DFT results

ωB97M-V/SMD//B3LYP-D4 with 12 explicit outer waters gives the aqueous species Y(OH)$_4$(H$_2$O)$_2$⁻ (octahedral structure, 2S + 1 = 1) a mean total intrinsic atomic orbital charge on the outer waters of -0.50 e.
HSE06 on r2SCAN geometries (VASP) gives Te substituting for Si at an intrinsic stacking fault (ISF) on (111) in Si (space group Fd$\bar{3}$m) (in the q = 0 charge state) (remark: not checked against measurements) a segregation energy (on the site nearest the fault plane, negative if bound) of -0.173 eV.
ωB97M-V/SMD//B3LYP-D4 with no outer waters gives [Zn(NH$_3$)$_3$(H$_2$O)$_3$]²⁺(aq) (distorted octahedral structure, 2S + 1 = 1) an intrinsic atomic orbital charge on Zn of 1.54 e, a mean intrinsic atomic orbital charge per ammonia ligand of 0.10 e, a mean intrinsic atomic orbital charge per water ligand of 0.05 e and an intrinsic atomic orbital charge on the most positive H of 0.426 e.
r2SCAN-D4//ωB97X-D3(BJ) (ωB97X-V for some structures) gives the gas-phase oxidative addition Ru(PhEt) + NH3 → RuH(PhEt)(NH2) (PhEt: ethylbenzene) (remark: the same calculation in ωB97M-V missed its lab check on activation energies) an activation enthalpy at 298 K (from separated reactants, triplet path) of -28.1 kJ/mol.
r²SCAN predicts that a C dangling bond (backed by three Si) near the interface of SiO2 on 4H-SiC(11-20) (0.9 Å into the 4H-SiC from interface 1) (remark: one site in one model; the same calculation in HSE06 failed its lab check) has a transition level above valence band of 4H-SiC (0/-1) of 1.49 eV.
harmonic transition-state theory on rev-vdW-DF2 predicts that the elementary step CH* -> C* + H* on the Ni(111) surface (remark: this method missed its lab check on barriers) has a log10 of the forward rate constant in s⁻¹ (200 °C) of 0.7, a log10 of the forward rate constant in s⁻¹ (300 °C) of 3.0, a log10 of the forward rate constant in s⁻¹ (400 °C) of 4.5 and a log10 of the backward rate constant in s⁻¹ (300 °C, per site at unit coverages) of 6.2.
harmonic transition-state theory on r2SCAN+rVV10//rev-vdW-DF2 predicts that BH$_2$* dissociation to BH* + H* at the (111) surface of copper (remark: the same calculation in rev-vdW-DF2 missed its lab check on barriers) has a log10 of the forward rate constant in s⁻¹ (200 °C) of 8.2, a log10 of the forward rate constant in s⁻¹ (300 °C) of 9.1, a log10 of the forward rate constant in s⁻¹ (400 °C) of 9.7 and a log10 of the backward rate constant in s⁻¹ (300 °C, per site at unit coverages) of 10.9.
rev-vdW-DF2 gives H$_2$O adsorbed on the clean Ru(0001) surface (associative (non-dissociative) adsorption at 0.99 nm⁻²) a shortest bond from adsorbate O to surface Ru of 2.28 Å.
r2SCAN+rVV10 gives Ca/1H-MoS$_2$ free-standing monolayer with two adjacent top-face S monovacancies (one Ca atom) (TS for passing through the sheet) a deformation energy of the sheet of 5.95 eV.
PBE0-D3(BJ)//ωB97X-D3(BJ) predicts that the dissociation of gas-phase InH$_2$(NH$_3$) on electron capture into neutral H and a loose fragment complex of overall formula InH(NH$_3$)⁻ (remark: not checked against measurements) has a thermochemical threshold energy at 0 K of 1.45 eV.
ωB97M-V//ωB97X-D3(BJ) gives the gas-phase ion-pair dissociation e⁻ + (CF$_3$CO)$_2$O → CF$_3$C(O)OC(O)CF$_2$⁺ (rearranged) + F⁻ + e⁻ (parent molecule: trifluoroacetic anhydride) (remark: not checked against measurements) a thermochemical threshold energy at 0 K of 9.58 eV.
r2SCAN with half a core hole gives an O atom (neighbours Ga at 1.83 Å (which has 4 O), Ga at 1.86 Å (4 O), Ga at 1.96 Å (5 O)) in amorphous InGaO_x (In/Ga = 1/1) (pristine structure from quench run 3, 1 eV line broadening, absolute energy scale set by the measured peak of ZnO) (remark: not checked against measurements; a learned potential made the glass) a peak cross-section of the O K-edge absorption (1st of 3 peaks) of 1.49 Mb, a peak cross-section of the O K-edge absorption (2nd of 3 peaks) of 0.58 Mb and a peak cross-section of the O K-edge absorption (3rd of 3 peaks) of 0.39 Mb.